First-principles data

In2SnSe [I-42d] / r²SCAN+rVV10 / net moment: 0.00 μB per atom